Within DFT (r2SCAN), La2MgIrO6 in P21/c is found to have a formation energy of -2.8 eV per atom.
Within DFT (r2SCAN), NiSc24Se24S23 in P1 is found to have a formation energy of -1.7 eV per atom.
Within r²SCANh, Sr15PdGe16O48 in Imm2 is found to have a formation energy of -2.3 eV per atom.
Cs2Pd3Te4 in Fmmm was studied in r²SCAN+rVV10, where its formation energy equals -0.8 eV per atom.
SmMoO4Cl in C2/m was studied in hybrid DFT (HSE06), where its formation energy equals -2.6 eV per atom.
Within DFT (r2SCAN), AgGa31Sb8As24 in R3m is found to have a formation energy of -0.3 eV per atom.
iron(II) pyroborate (Fe2B2O5) in P-1 was studied in hybrid DFT (HSE06), where its formation energy equals -2.1 eV per atom.
La4Au in I4/m was studied in DFT (r2SCAN), where its formation energy equals -0.3 eV per atom.
Within r²SCAN+U, Cu9Co3B8O24 in P1 is found to have a formation energy of -1.7 eV per atom.
Nb5Cu in Cmmm was studied in DFT (r2SCAN), where its formation energy equals 0.0 eV per atom.
Ca7Ag16ZnSe16 in Cm (NSP calculation) was studied in r²SCANh, where its formation energy equals -0.9 eV per atom.
Within DFT (r2SCAN), Ba3IrAu in P21/m is found to have a formation energy of -0.4 eV per atom.